First-principles data

r2SCAN meta-GGA run on Zr4Ti2Ge3 (Amm2, orthorhombic) finished: average distance from Ti to its 11 nearest neighbors = 3.040 angstrom